{"compound": "Zn2SnSe4", "space_group": "I-4, #82", "method": "r2SCAN", "lattice parameter a [Å]": 5.626, "c-axis lattice parameter [Å]": 11.35}
{"compound": "Sb2Se2Te", "space_group": "R-3m, #166", "method": "r2SCAN+D3(BJ)", "lattice parameter a [Å]": 4.113, "c-axis lattice parameter [Å]": 29.74, "measured": "a = 4.12, c = 29.5 Å (hexagonal, single crystal, approximate, end of single-phase solid solution range)"}
{"compound": "CrFeNi6", "space_group": "P4/mmm, #123", "method": "r2SCAN", "lattice parameter a [Å]": 3.529, "c-axis lattice parameter [Å]": 7.055}
{"compound": "Sn2Mo2S5Se3", "space_group": "Cm", "method": "r2SCAN+D3(BJ)", "lattice parameter a [Å]": 12.98, "lattice parameter b [Å]": 3.429, "c-axis lattice parameter [Å]": 12.28}